Y2ScB4N (R-3m) / r²SCAN / shear modulus: 159 GPa / Young's modulus: 366 GPa